Task: estimate the DFT (r2SCAN) result for MnRh<sub>5</sub>Cu<sub>2</sub> in I4/mmm, No. 139.
Answer: d ln μ/d ln V of the magnetic moment μ 0.86 and K 215 GPa

Q: What does DFT (r2SCAN) give for Mn<sub>5</sub>Fe<sub>5</sub>Si<sub>6</sub> in Amm2, No. 38?
A: The d ln μ/d ln V of the magnetic moment μ is 1.12 and the K is 150 GPa.

Q: What does DFT (r2SCAN) give for V<sub>7</sub>Mo<sub>3</sub>Cr<sub>2</sub> in I4/mmm, No. 139?
A: The d ln μ/d ln V of the magnetic moment μ is 9.16 and the K is 165 GPa.

Task: estimate the r2SCAN+U result for La<sub>4</sub>Ti<sub>9</sub>Si<sub>4</sub>O<sub>30</sub> in C2/m, No. 12.
Answer: d ln μ/d ln V of the magnetic moment μ 0.31 and K 147 GPa